First-principles data

compound & symmetry & system & theory & Bethe-Salpeter binding energy Eb of the first singlet exciton [eV] & E(first bright exciton) − E(S1) [meV] & splitting between the lowest singlet and the first non-dark singlet [meV] & total oscillator strength of the first bright excitonic transition [per nm³] & oscillator strength f of the lowest-energy bright exciton, maximized over light polarization [per nm³] & ΔEST [meV] \\
\hline
CsTa(PO4)2 & P-3 & gap: G0W0 & the Bethe-Salpeter equation (on r2SCAN's bands) & 1.520 & 223 & 153 & 0.56 & 0.8 & 138.6 \\